DFT results

r2SCAN+rVV10 gives a surface O atom (bonded to 2 Hf; 1.0 Å below the adsorbate-free surface's top heavy atom) beside the adsorbed product of the step O-H* + O-Hf(NEtMe)3* → (O)2Hf(NEtMe)2* + HNEtMe (earlier: Hf(NEtMe)4 binds at O-H and loses NEtMe as HNEtMe) on amorphous HfO2 surface with OH at an areal density of 6.7 nm⁻² (surface concentration Γ = 0.84 nm⁻²) (remark: one small patch, and a learned potential made the glass; the product may have lower forms) a r(O-Hf) of 1.97 Å.